The (110) surface of Ag5Zn2Ga4 (C2/m) (9.0 Å film) was studied in HSE (remark: doubtful: it includes the strain energy of another functional's geometry), where its surface energy γ equals 0.65 J/m^2.
The (10-10) surface of TaNiGa (P-62m) (5.4 Å film) was studied in GGA-PBEsol, where its surface energy γ equals 2.82 J/m^2.